Computed values

compound & symmetry & case & method & remark & result \\
\hline
rhombohedral MgCdSSe (11-20) surface & R3m & 8.3 Å thin film & PBE+D4 & doubtful: it includes the strain energy of another functional's geometry & surface energy 0.6 J/m2 \\
trigonal GaAlN2 (11-20) surface & P3m1 & 7.9 Å thin film & HSE06@PBE & - & calculated band gap 3.4 eV \\
TiAl2 & - & (001) slab, thickness ≈ 12 Å, Ge substituted for the outermost Al & PBE & - & work function 3.7 eV \\
orthorhombic LiBC5 (010) surface & Amm2 & 3.8 Å thin film & PBEsol & - & density of states within about 0.2 eV of the Fermi level 0.167 states/eV per atom \\
NbMo2 & P-3m1 & (10-10) surface, 11.6 Å film & WC & - & work function 4.1 eV \\
GeSiO4 & P-421m & - & PBE0@PBE & - & calculated band gap 5.7 eV \\
rhombohedral InAlSb2 & R3m & neutral Al-on-In antisite defect (AlIn), relative to the pure elements, supercell of 28 atoms & PBEsol & - & defect formation energy -0.1 eV \\
NaCl-type lithium bromide & - & S replacing Br (SBr), substitution level 1/16 & PBE & doubtful: it includes the strain energy of another functional's geometry & substitution energy 2.9 eV \\
trigonal HfZr2CN2 & P3m1 & O replacing N (ON) (next to 3 Hf and 3 Zr), substitution level 1/8 & MACE-MPA-0 (machine-learned potential) & - & substitution energy -1.6 eV \\
trigonal Zr2VN3 & P-3m1 & neutral vanadium-site vacancy (v_V), 24-atom host supercell & PBEsol & - & density of states within about 0.4 eV of the Fermi level 0.443 states/eV per atom; net spin moment of the cell 0.005 μB; largest spin moment on one atom 0.002 μB \\
rhombohedral InAl2N3 & R3 & - & PBE & - & volume 12 Å³/atom \\
TiTaNbC3 & P3m1 & Pb substituting for Nb, 1 in 4 & PBE & - & lattice constant a 3.171 Å; lattice constant c 7.764 Å; mean distance from the doped site to its 6 nearest neighbours 2.346 Å; change in volume per atom 3.336 % \\